{"formula": "Heusler Co₂HfAl", "xc": "r²SCAN", "computed bandgap energy [eV]": 0.00}
{"formula": "Cu₁₃Si₁₂O₁₂", "sg": "#21", "case": "nonmagnetic calculation", "xc": "r²SCAN", "E_form [eV per atom]": -1.39}
{"formula": "Ni16O31F", "sg": "P3m1", "xc": "r²SCAN", "computed bandgap energy [eV]": 0.17}
{"formula": "Li₂TlBi intermetallic", "sg": "#194", "case": "start: HSE06", "xc": "G₀W₀@HSE06 with spin-orbit coupling", "G₀W₀ margin of the topological class [eV]": 0.30, "signed inversion gap at the G0W0 level (negative when bands are inverted) [eV]": -0.39, "persistent inversion energy in the single-shot GW approximation [eV]": -0.30}
{"formula": "CSb₃", "sg": "#150", "xc": "r2SCAN+rVV10", "mass per unit volume [g/cm³]": 6.00, "ΔE vs. competing phases [meV per atom]": 19, "E_coh [eV per atom]": 4.01, "DOS at the Fermi level [per eV per atom]": 0.06}
{"formula": "La2MgIn", "sg": "F-43m", "xc": "r²SCAN", "E_form [eV per atom]": -0.40}
{"formula": "platinum gold chromium oxide PtAu₂CrO₆", "sg": "#7", "xc": "r2SCAN+U", "remark": "the magnetic order is undecided", "total magnetic moment per atom [μ_B/atom]": 0.21}
{"formula": "Mg₂V₂(PO₄)₂(OH)F", "sg": "#2", "xc": "r2SCAN+U", "mass per unit volume [g/cm³]": 3.09}